First-principles data

r2SCAN+U run on LiMn5O6 (C222) finished: calculated Eg^dir = 0.91 eV
HSE06 run on Ag3 Na1 O2 (Ibam) finished: calculated Eg^dir = 1.79 eV, ρ_calc = 6.43 g/cc, energy above the convex hull of competing phases = -16 meV atom⁻¹
HSE06 run on Cs2AuBr4 (Cmmm) finished: calculated Eg^dir = 0.84 eV
HSE06 run on Te2Cl (C2/m) finished: calculated Eg^dir = 1.71 eV